Within r2SCAN, UTcC2 [Pnma] is found to have a volume of 12.1 Å³ per atom.
The (10-10) surface of SrMgAl4 [P6/mmm] (thickness t = 4.0 Å) was studied in HLE17, where its calculated band gap equals 0.00 eV.
Within r2SCAN+D3(BJ)-ATM, a neutral vacant Hf site (site 2 of 2) in Hf2TiVO8 [Pmmm] (36-atom supercell, referenced to the pure elements) is found to have a defect formation enthalpy ΔHf of 12.62 eV.
Within SevenNet-0 (machine-learned potential), MnPd8 [I4/mmm] is found to have a Hill shear modulus of 38.51 GPa, an isotropic Young's modulus in the Voigt–Reuss–Hill (VRH) scheme of 105.8 GPa, a C11 of 213.3 GPa, a C12 of 78.60 GPa, a C13 of 125.3 GPa and a C33 of 166.6 GPa.